Computed values

formula  symmetry  method  result
Mg3Pd12Bi  #123  DFT-r2SCAN  imaginary part of the interband dielectric function at 0.5 eV 96; imaginary part of the interband dielectric function at 0.75 eV 62; imaginary part of the interband dielectric function at 1 eV 40; imaginary part of the interband dielectric function at 1.25 eV 33; imaginary part of the interband dielectric function at 1.5 eV 28; imaginary part of the interband dielectric function at 2 eV 23
Ag4SiO4  #86  DFT-r2SCAN  16 component of the elastic stiffness tensor in Voigt notation -1.6 GPa